Q: What does RPBE give for the bcc W Σ3 (111)[1-10] symmetric tilt GB with C at the boundary (solute coverage 1.44 atoms/nm²) (remark: the same calculation in r2SCAN missed its lab check)?
A: The E$_{seg}$ at the most stable site (reference: most stable site in bulk W, negative = bound) is -2.89 eV.